[r2SCAN+rVV10] HfTe3 (space group P21/m), calculated at 600 K (remark: metallic, and in good metals electrons carry most of the heat; by r2SCAN, their part is 6.1 W/(m K) at 300 K; the lattice part leaves out scattering by electrons, so may be too high): a-axis phonon thermal conductivity κph = 1.9 W/(m K), κL along b = 3.1 W/(m K), LTC along the c-axis = 0.44 W/(m K)
[r²SCAN] Ru7Mo (space group P-6m2), calculated at 600 K (remark: metallic, and in good metals electrons carry most of the heat; by r2SCAN, their part is 56 W/(m K) at 300 K; the lattice part leaves out scattering by electrons, so may be too high): a-axis phonon thermal conductivity κph = 12 W/(m K), κL along b = 12 W/(m K), LTC along the c-axis = 18 W/(m K)
[r²SCAN] perovskite ZnNaF3, calculated at 300 K: phonon thermal conductivity = 2.3 W/(m K), κL (isotopically pure) = 2.4 W/(m K), lattice thermal conductivity of a polycrystal with 100 nm grains = 2.1 W/(m K), lattice thermal diffusivity αL = 0.74 mm²/s, heat capacity at constant volume (Cv) = 3.17 MJ/(m³ K), mode-heat-capacity-weighted average anharmonic linewidth as a percentage of frequency = 6.6
[r²SCAN] TiGa4O8 (space group C2/m), calculated at 600 K: phonon thermal conductivity = 4.8 W/(m K), κL (isotopically pure) = 4.8 W/(m K), lattice thermal conductivity of a polycrystal with 100 nm grains = 4.0 W/(m K), lattice thermal diffusivity αL = 1.4 mm²/s, heat capacity at constant volume (Cv) = 3.40 MJ/(m³ K), mode-heat-capacity-weighted average anharmonic linewidth as a percentage of frequency = 5.4
[r2SCAN+rVV10] 2H-WTe2 (space group P63/mmc), calculated at 300 K: a-axis phonon thermal conductivity κph = 26 W/(m K), κL along b = 26 W/(m K), LTC along the c-axis = 2.3 W/(m K)
[r2SCAN+U] NbFeO4 (space group C2/m), calculated at 600 K: phonon thermal conductivity = 4.5 W/(m K), κL (isotopically pure) = 4.5 W/(m K), lattice thermal conductivity of a polycrystal with 100 nm grains = 3.5 W/(m K), lattice thermal diffusivity αL = 1.5 mm²/s, heat capacity at constant volume (Cv) = 2.98 MJ/(m³ K), mode-heat-capacity-weighted average anharmonic linewidth as a percentage of frequency = 5.3
[r²SCAN] La2RhCuAs2O2 (space group P-4m2), at 300 K (remark: metallic, and in good metals electrons carry most of the heat; the lattice part leaves out scattering by electrons, so may be too high): phonon thermal conductivity = 2.3 W/(m K), κL (isotopically pure) = 2.3 W/(m K), lattice thermal conductivity of a polycrystal with 100 nm grains = 2.0 W/(m K), lattice thermal diffusivity αL = 1.1 mm²/s, heat capacity at constant volume (Cv) = 2.08 MJ/(m³ K), mode-heat-capacity-weighted average anharmonic linewidth as a percentage of frequency = 4.7
[r2SCAN+U] CrInCu2O4 (space group P-3m1), calculated at 600 K: phonon thermal conductivity = 14 W/(m K), κL (isotopically pure) = 14 W/(m K), lattice thermal conductivity of a polycrystal with 100 nm grains = 8.0 W/(m K), lattice thermal diffusivity αL = 4.3 mm²/s, heat capacity at constant volume (Cv) = 3.14 MJ/(m³ K), mode-heat-capacity-weighted average anharmonic linewidth as a percentage of frequency = 2.8
[r²SCAN] Ge2B2O5 (space group P1), calculated at 600 K: phonon thermal conductivity = 1.7 W/(m K), κL (isotopically pure) = 1.7 W/(m K), lattice thermal conductivity of a polycrystal with 100 nm grains = 1.4 W/(m K), lattice thermal diffusivity αL = 0.58 mm²/s, heat capacity at constant volume (Cv) = 2.88 MJ/(m³ K), mode-heat-capacity-weighted average anharmonic linewidth as a percentage of frequency = 4.9
[r²SCAN] GaMg2CuSe4 (space group I-42m), calculated at 300 K: phonon thermal conductivity = 5.8 W/(m K), κL (isotopically pure) = 5.9 W/(m K), lattice thermal conductivity of a polycrystal with 100 nm grains = 3.0 W/(m K), lattice thermal diffusivity αL = 3.6 mm²/s, heat capacity at constant volume (Cv) = 1.61 MJ/(m³ K), mode-heat-capacity-weighted average anharmonic linewidth as a percentage of frequency = 1.6
[r2SCAN+rVV10] Ba2GeP2 (space group P21/c), calculated at 600 K: phonon thermal conductivity = 1.2 W/(m K), κL (isotopically pure) = 1.2 W/(m K), lattice thermal conductivity of a polycrystal with 100 nm grains = 0.93 W/(m K), lattice thermal diffusivity αL = 0.84 mm²/s, heat capacity at constant volume (Cv) = 1.39 MJ/(m³ K), mode-heat-capacity-weighted average anharmonic linewidth as a percentage of frequency = 3.9
[r²SCAN] ZnCdS2 (space group Pna21), calculated at 300 K: a-axis phonon thermal conductivity κph = 8.7 W/(m K), κL along b = 9.7 W/(m K), LTC along the c-axis = 9.7 W/(m K)
[r²SCAN] ZnCa2O3 (space group Cmc21), calculated at 600 K: phonon thermal conductivity = 5.5 W/(m K), κL (isotopically pure) = 5.5 W/(m K), lattice thermal conductivity of a polycrystal with 100 nm grains = 4.3 W/(m K), lattice thermal diffusivity αL = 2.0 mm²/s, heat capacity at constant volume (Cv) = 2.68 MJ/(m³ K), mode-heat-capacity-weighted average anharmonic linewidth as a percentage of frequency = 4.8
[r²SCAN] Ni2Mn3 (space group P4/mmm), calculated at 600 K (remark: metallic, and in good metals electrons carry most of the heat; the lattice part leaves out scattering by electrons, so may be too high): a-axis phonon thermal conductivity κph = 7.4 W/(m K), κL along b = 7.4 W/(m K), LTC along the c-axis = 4.3 W/(m K)
[r²SCAN] La4Zr3O12 (space group P-1), at 300 K: a-axis phonon thermal conductivity κph = 4.7 W/(m K), κL along b = 4.7 W/(m K), LTC along the c-axis = 3.9 W/(m K)
[r2SCAN+rVV10] KNdS2 (space group R-3m), at 300 K: phonon thermal conductivity = 4.5 W/(m K), κL (isotopically pure) = 4.6 W/(m K), lattice thermal conductivity of a polycrystal with 100 nm grains = 3.2 W/(m K), lattice thermal diffusivity αL = 3.1 mm²/s, heat capacity at constant volume (Cv) = 1.42 MJ/(m³ K), mode-heat-capacity-weighted average anharmonic linewidth as a percentage of frequency = 1.5